First-principles data

fergusonite lutetium tantalate in C2/c, hafnium atom occupying a lutetium lattice site, 1 in 4 / LDA (remark: doubtful: it includes the strain energy of another functional's geometry) / energy of substitution 1.60 eV
Pb4MgS2Se3 in R3m / HISS+SOC / calculated Eg (direct) 0.585 eV
CuAg5 in Amm2 / MEAM (force field) / lowest optical phonon frequency at Γ (imaginary shown as negative) 62.79 cm-1
Sn5Mo(100) in I4/mcm, 7.1 Å film / PET-OMat-S (machine-learned potential) / E_surf 0.59 J m-2
Pt2VS4Te2 in C2/m, 2D slab, 1 layer / LDA (remark: doubtful: the cells may differ in a second way, such as a distortion that only some of them made, so their differences needn't come from the stated change) / electron work function 5.25 eV
AuPd2Y2(100) in P4/mbm, 3.7 Å film / HSE (remark: doubtful) / DOS near EF (about ±0.2 eV) 0.678 states/eV per atom
InAu5 in P2/m / GGA-PBEsol / bulk modulus K 152 GPa
AlBN2(11-20) in R3m, 7.1 Å film / vdW-DF-cx / calculated Eg (direct) 2.290 eV
Al4Ga3BN8 in Cm, neutral missing nitrogen atom (site 2 of 6), 48-atom cell / GGA-PBEsol / M_tot per cell 1 μB / highest spin magnetic moment among all atomic sites 0.067 μB
L12 NiFe3(111), 8.0 Å film / EAM (force field) / E_surf 1.62 J m-2
ordered GeS0.125Se0.375Te0.5 in Pm, neutral missing tellurium atom (site 1 of 4), 32-atom cell, from the pure elements / OFR2 (remark: doubtful: it includes the strain energy of another functional's geometry) / E_form 1.88 eV
Al2ZnY3 in P4/mmm, nickel atom occupying an aluminum lattice site, 1 in 8 / r²SCAN / energy of substitution 0.56 eV
strontium orthovanadate in R-3m, lutetium atom occupying a strontium lattice site (10-fold site), 1 in 6 / GGA-PBEsol / M_tot per cell 0.995 μB / highest spin magnetic moment among all atomic sites 0.558 μB
Y4SnN2S in P-6m2, neutral N vacancy, 32-atom cell, from the pure elements / HSE (remark: doubtful: it includes the strain energy of another functional's geometry) / E_form 4.41 eV
ordered Cd0.4Zn0.6S0.4Te0.6 in R3m / GGA-PBEsol / cell volume per atom 26.6 Å³/atom
Ga2InP3(100) in C2/m, 6.0 Å film / r²SCAN / E_surf 0.81 J m-2
GaB4P5 in Imm2, silicon atom occupying a boron lattice site (site 1 of 2), 1 in 12 / LDA (remark: doubtful: it includes the strain energy of another functional's geometry) / energy of substitution 1.40 eV
GaZn2Sc3 in P4/mmm, neutral hydrogen interstitial, 24-atom cell / r²SCAN / DOS near EF (about ±0.4 eV) 0.589 states/eV per atom
V2NiSe4(010) in C2/m, 8.3 Å film / r²SCAN / DOS near EF (about ±0.2 eV) 0.756 states/eV per atom
Sr2Cu2Zn in C2/m / HSE / DOS near EF (about ±0.4 eV) 0.457 states/eV per atom
ordered CdHf0.5Ti0.5O3 in R3 / WC (remark: doubtful) / orientationally averaged effective hole mass (harmonic average) 1.336 mₑ
Nb11Hf(010) in Cmmm, 20.9 Å film / HSE12s (remark: doubtful: it includes the strain energy of another functional's geometry) / E_surf 2.33 J m-2
Ag3Sc2 in I4/mmm / GGA-PBEsol / c33 135.3 GPa / c44 48.58 GPa / Poisson's ratio νH in the Hill approximation 0.359
GaIn5N5Sb in P3m1, neutral missing nitrogen atom (site 4 of 5), 36-atom cell / r²SCAN / average outward breathing displacement of the defect's nearest neighbours -0.098 Å / maximum host-atom displacement Δr_max 0.128 Å